Simulation summary

According to r2SCAN+rVV10 shifted to the HSE06 gap, Ra(H2S)(SH)2 (Pmc21) has a refractive index at 589 nm (along a) of 1.95, a refractive index at 589 nm (along b) of 1.95 and a refractive index at 589 nm (along c) of 1.85.

At the DFT-r2SCAN level, Ti2CrAu intermetallic (P4/mmm) shows a reflectance (450 nm) of 54 %, a reflectance (550 nm) of 52 %, a reflectance (633 nm) of 50 % and a reflectance (650 nm) of 51 %.

At the DFT-r2SCAN level, Ag3Al7 intermetallic (P-1) shows a resistivity times mean free path along worst axis of 11.3 ×10⁻¹⁶ Ω m².

According to DFT-HSE06, C12H9BrClN3O3 (Cc) has a calculated band gap of 3.36 eV.